When Sc₈Li₃Mg intermetallic (Cm) is calculated with SevenNet-l3i5 (machine-learned potential), the E_f is 0.1 eV per atom.

When In2TeS5 (P1) is calculated with WC, the E_f is -0.3 eV per atom.